Calculated properties

HfO<sub>2</sub> (polar orthorhombic, No. 29) doped with Y and V on 3.12% and 3.12% of the cation sites respectively, stress-free, one quasi-random Hf30YVO64 cell, uniform polarization reversal through the tetragonal structure
functional: DFT-LDA
remark: not checked against measurements; the tetragonal structure is distorted
polarisation switching barrier: 55.1 meV per formula unit
relative energy of the reversed state (initial state = 0, dopants not redistributed): -3.9 meV per formula unit
switched charge density along c divided by two (P<sub>s</sub>): 54.0 μC/cm2

polar orthorhombic (Pca21) HfO2 with Tm on 6.25% of the cation sites and compensating vacancies on 1.56% of the O sites, stress-free, one quasi-random Hf30Tm2O63 cell, uniform polarization reversal with the polar and spacer layers swapping roles
functional: DFT (PBEsol)
remark: not checked against measurements; another path to the same state is lower
polarisation switching barrier: 94.8 meV per formula unit

polar Pca2₁ ZrO<sub>2</sub> with cation-site Sc and anion-site H fractions of 6.25% and 3.12% respectively, stress-free, one quasi-random Zr30Sc2O62H2 cell, uniform polarization reversal through the tetragonal structure
functional: DFT (PBEsol)
remark: not checked against measurements
polarisation switching barrier: 39.3 meV per formula unit
relative energy of the reversed state (initial state = 0, dopants not redistributed): 5.9 meV per formula unit
switched charge density along c divided by two (P<sub>s</sub>): 51.7 μC/cm2

HfO<sub>2</sub> (polar orthorhombic, No. 29) doped with Sr and Nb on 6.25% and 12.5% of the cation sites respectively, stress-free, one quasi-random Hf26Nb4Sr2O64 cell, uniform polarization reversal through the tetragonal structure
functional: r2SCAN+rVV10
remark: not checked against measurements; the tetragonal structure is distorted
polarisation switching barrier: 49.4 meV per formula unit
relative energy of the reversed state (initial state = 0, dopants not redistributed): -20.2 meV per formula unit
switched charge density along c divided by two (P<sub>s</sub>): 51.3 μC/cm2

wurtzite-type GaN with zinc substituted on 16.7% and zirconium on 16.7% of the cation sites, (0001) film at -2% biaxial strain, one quasi-random Ga32Zn8Zr8N48 cell, lowest unconstrained path found for polarization reversal in 48 formula units
functional: HSE06 on r2SCAN+rVV10 geometries
remark: not checked against measurements
polarisation switching barrier: 92.8 meV per formula unit

wurtzite GaN with 33.3% Lu on the cation sublattice, (0001) film at +3% biaxial strain, one quasi-random Ga32Lu16N48 cell, uniform polarization reversal through the layered hexagonal structure
functional: r2SCAN+rVV10
remark: not checked against measurements
polarisation switching barrier: 210.5 meV per formula unit
relative energy of the reversed state (initial state = 0, dopants not redistributed): 1.1 meV per formula unit
switched charge density along c divided by two (P<sub>s</sub>): 94.9 μC/cm2

HfO<sub>2</sub> (polar orthorhombic, No. 29) doped with Y and W on 12.5% and 6.25% of the cation sites respectively, stress-free, one quasi-random Hf26Y4W2O64 cell, uniform polarization reversal through the tetragonal structure
functional: DFT (r2SCAN)
remark: not checked against measurements; probably an upper bound
polarisation switching barrier: 32.3 meV per formula unit

Ba-doped polar orthorhombic Hf<sub>0.75</sub>Zr<sub>0.25</sub>O<sub>2</sub> (Pca2₁) with Ba on 6.25% of cation sites and charge-compensating vacancies on 3.12% of O sites, stress-free, one quasi-random Hf23Zr7Ba2O62 cell, uniform polarization reversal with oxygen crossing the cation planes, through Pbcm
functional: r2SCAN+rVV10
remark: not checked against measurements
polarisation switching barrier: 130.4 meV per formula unit
relative energy of the reversed state (initial state = 0, dopants not redistributed): -3.4 meV per formula unit
switched charge density along c divided by two (P<sub>s</sub>): 60.4 μC/cm2

wurtzite AlN with Mg on 6.25% of the cation sites and compensating vacancies on 2.08% of the N sites, stress-free, one quasi-random Al45Mg3N47 cell, lowest unconstrained path found for polarization reversal in 48 formula units
functional: r2SCAN+rVV10
remark: not checked against measurements
polarisation switching barrier: 80.3 meV per formula unit

polar orthorhombic (Pca21) ZrO2 with Mg on 3.12% of the cation sites, compensating vacancies on 1.56% of the O sites and uncompensated vacancies on 1.56% of the O sites, stress-free, one quasi-random Zr31MgO62 cell, uniform polarization reversal with oxygen crossing the cation planes, through Pbcm
functional: DFT-LDA
remark: not checked against measurements
polarisation switching barrier: 119.7 meV per formula unit
relative energy of the reversed state (initial state = 0, dopants not redistributed): 9.0 meV per formula unit
switched charge density along c divided by two (P<sub>s</sub>): 65.3 μC/cm2

Er-doped polar orthorhombic Hf<sub>0.5</sub>Zr<sub>0.5</sub>O<sub>2</sub> (Pca2₁) with Er on 6.25% of cation sites and charge-compensating vacancies on 1.56% of O sites, (001) film at -2% biaxial strain, one quasi-random Hf15Zr15Er2O63 cell, uniform polarization reversal with oxygen crossing the cation planes, through Pbcm
functional: DFT-LDA
remark: not checked against measurements
polarisation switching barrier: 131.7 meV per formula unit
relative energy of the reversed state (initial state = 0, dopants not redistributed): 2.3 meV per formula unit
switched charge density along c divided by two (P<sub>s</sub>): 66.9 μC/cm2

polar orthorhombic (Pca21) Hf0.5Zr0.5O2 with Ti on 12.5% of the cation sites, (111) film at 0% biaxial strain, one quasi-random Hf14Zr14Ti4O64 cell, uniform polarization reversal with the polar and spacer layers swapping roles
functional: HSE06 on r2SCAN+rVV10 geometries
remark: not checked against measurements; may be too low, as this method's own top may lie elsewhere; another path to the same state is lower
polarisation switching barrier: 21.6 meV per formula unit

wurtzite-type GaN with zinc substituted on 8.33% and silicon on 8.33% of the cation sites, (0001) film at 0% biaxial strain, one quasi-random Ga40Zn4Si4N48 cell, uniform polarization reversal through the layered hexagonal structure
functional: DFT-LDA
remark: not checked against measurements
polarisation switching barrier: 547.8 meV per formula unit
relative energy of the reversed state (initial state = 0, dopants not redistributed): 0.6 meV per formula unit
switched charge density along c divided by two (P<sub>s</sub>): 138.1 μC/cm2

polar orthorhombic (Pca21) Hf0.5Zr0.5O2 with Y on 12.5% of the cation sites and compensating vacancies on 3.12% of the O sites, (001) film at 0% biaxial strain, one quasi-random Hf14Zr14Y4O62 cell, lowest unconstrained path found for polarization reversal in 32 formula units
functional: DFT (r2SCAN)
remark: not checked against measurements
polarisation switching barrier: 61.4 meV per formula unit

wurtzite AlN with Ca on 16.7% of the cation sites and Hf on 16.7% of the cation sites, (0001) film at +2% biaxial strain, one quasi-random Al32Ca8Hf8N48 cell, uniform polarization reversal through the layered hexagonal structure
functional: r2SCAN+rVV10
remark: not checked against measurements
polarisation switching barrier: 199.0 meV per formula unit
relative energy of the reversed state (initial state = 0, dopants not redistributed): -16.8 meV per formula unit
switched charge density along c divided by two (P<sub>s</sub>): 100.7 μC/cm2

wurtzite-type AlN with calcium substituted on 8.33% and titanium on 8.33% of the cation sites, (0001) film at +1% biaxial strain, one quasi-random Al40Ca4Ti4N48 cell, uniform polarization reversal through the layered hexagonal structure
functional: DFT (PBEsol)
remark: not checked against measurements
polarisation switching barrier: 254.5 meV per formula unit
relative energy of the reversed state (initial state = 0, dopants not redistributed): 14.0 meV per formula unit
switched charge density along c divided by two (P<sub>s</sub>): 120.3 μC/cm2

wurtzite ZnO with 25% Be on the cation sublattice, (0001) film at +3% biaxial strain, one quasi-random Zn36Be12O48 cell, lowest unconstrained path found for polarization reversal in 48 formula units
functional: DFT (PBEsol)
remark: not checked against measurements
polarisation switching barrier: 41.8 meV per formula unit

Y-doped polar orthorhombic Hf<sub>0.25</sub>Zr<sub>0.75</sub>O<sub>2</sub> (Pca2₁) with Y on 6.25% of cation sites and charge-compensating vacancies on 1.56% of O sites, stress-free, one quasi-random Zr23Hf7Y2O63 cell, lowest unconstrained path found for polarization reversal in 32 formula units
functional: DFT-LDA
remark: not checked against measurements
polarisation switching barrier: 26.4 meV per formula unit

wurtzite Al<sub>0.67</sub>Sc<sub>0.33</sub>N with 16.7% Y on the cation sublattice, (0001) film at -1% biaxial strain, one quasi-random Al24Sc16Y8N48 cell, lowest unconstrained path found for polarization reversal in 48 formula units
functional: HSE06 on r2SCAN+rVV10 geometries
remark: not checked against measurements
polarisation switching barrier: 47.9 meV per formula unit

Sn-doped polar orthorhombic HfO<sub>2</sub> (Pca2₁) with Sn on 6.25% of cation sites, (001) film at +2% biaxial strain, one quasi-random Hf30Sn2O64 cell, uniform polarization reversal with the polar and spacer layers swapping roles
functional: r2SCAN+rVV10
remark: not checked against measurements; the path passes a structure below both polar states
polarisation switching barrier: 11.7 meV per formula unit

Ce-doped polar orthorhombic ZrO<sub>2</sub> (Pca2₁) with Ce on 6.25% of cation sites, (111) film at +1% biaxial strain, one quasi-random Zr30Ce2O64 cell, uniform polarization reversal with oxygen crossing the cation planes, through Pbcm
functional: HSE06 on r2SCAN+rVV10 geometries
remark: not checked against measurements
polarisation switching barrier: 171.1 meV per formula unit

wurtzite-type ZnO with sodium substituted on 16.7% and boron on 16.7% of the cation sites, stress-free, one quasi-random Zn32Na8B8O48 cell, uniform polarization reversal through the layered hexagonal structure
functional: HSE06 on r2SCAN+rVV10 geometries
remark: not checked against measurements
polarisation switching barrier: 157.2 meV per formula unit

polar orthorhombic (Pca21) ZrO2 with In on 6.25% of the cation sites and compensating vacancies on 1.56% of the O sites, (111) film at 0% biaxial strain, one quasi-random Zr30In2O63 cell, uniform polarization reversal with oxygen crossing the cation planes, through Pbcm
functional: DFT (r2SCAN)
remark: not checked against measurements
polarisation switching barrier: 158.1 meV per formula unit
relative energy of the reversed state (initial state = 0, dopants not redistributed): 11.0 meV per formula unit
switched charge density along c divided by two (P<sub>s</sub>): 68.5 μC/cm2

Ti-doped polar orthorhombic ZrO<sub>2</sub> (Pca2₁) with Ti on 12.5% of cation sites, (111) film at 0% biaxial strain, one quasi-random Zr28Ti4O64 cell, uniform polarization reversal with the polar and spacer layers swapping roles
functional: HSE06 on r2SCAN+rVV10 geometries
remark: not checked against measurements
polarisation switching barrier: 26.1 meV per formula unit